β-Ga2O3 (C2/m), substitutional Nb on the Ga site, charge +1, spin 1/2, on the Ga site with 6 O at a mean 2.00 Å, about Cs symmetry, nucleus: Ga with 4 O at 1.82 to 1.90 Å, 3.38 Å from the atom with the most spin by hybrid DFT (HSE06) (remark: the isotropic part lacks core polarization) => smallest-magnitude principal value of the ⁶⁹Ga hyperfine tensor 5.22 MHz, intermediate-magnitude principal value of the ⁶⁹Ga hyperfine tensor 5.33 MHz, gallium-69 hyperfine parameter along the principal axis of strongest coupling 6.85 MHz
ZnGaInO4 (P2/m), substitutional Sn on the Ga site complexed with substitutional Li on the Zn site, Ga and Zn ordered in rows, charge +1, spin 1/2, about C1 symmetry, nucleus: Ga with 5 O at 1.85 to 2.12 Å, 1.97 Å from the atom with the most spin by hybrid DFT (HSE06) (remark: the isotropic part lacks core polarization) => smallest-magnitude principal value of the ⁶⁹Ga hyperfine tensor -63.5 MHz, intermediate-magnitude principal value of the ⁶⁹Ga hyperfine tensor -65.0 MHz, gallium-69 hyperfine parameter along the principal axis of strongest coupling -67.4 MHz
α-quartz SiO2 (P3221), Ga on Si's site next to interstitial Li, charge +1, spin 1/2, about C1 symmetry, nucleus: Ga with 4 O at 1.74 to 1.93 Å and 1 Li at 2.63 Å, part of the defect, 1.93 Å from the atom with the most spin by hybrid DFT (HSE06) (remark: HSE06, which gave the structure, may spread the hole too far; the isotropic part lacks core polarization) => smallest-magnitude principal value of the ⁶⁹Ga hyperfine tensor -57.9 MHz, intermediate-magnitude principal value of the ⁶⁹Ga hyperfine tensor -60.2 MHz, gallium-69 hyperfine parameter along the principal axis of strongest coupling -62.8 MHz
wurtzite GaN (P6_3mc), substitutional Fe on the Ga site complexed with substitutional Cd on the Ga site, charge 0, spin 2, about C1 symmetry, nucleus: Ga with 4 N at 1.93 to 1.97 Å, 3.19 Å from the atom with the most spin by hybrid DFT (HSE06) (remark: the isotropic part lacks core polarization) => smallest-magnitude principal value of the ⁶⁹Ga hyperfine tensor 11.5 MHz, intermediate-magnitude principal value of the ⁶⁹Ga hyperfine tensor 12.2 MHz, gallium-69 hyperfine parameter along the principal axis of strongest coupling 15.9 MHz
ordered Hf0.5Zr0.5O2 (Pc), substitutional Ga on the Hf site complexed with substitutional Ga on the Hf site, polar orthorhombic phase, Hf and Zr in alternate (001) planes, charge -1, spin 1/2, about C1 symmetry, nucleus: Ga with 4 O at 1.90 to 1.97 Å, part of the defect, 2.7 Å from the atom with the most spin by hybrid DFT (HSE06) (remark: this charge is never the stable one; the isotropic part lacks core polarization) => smallest-magnitude principal value of the ⁶⁹Ga hyperfine tensor -18.4 MHz, intermediate-magnitude principal value of the ⁶⁹Ga hyperfine tensor -19.7 MHz, gallium-69 hyperfine parameter along the principal axis of strongest coupling -19.9 MHz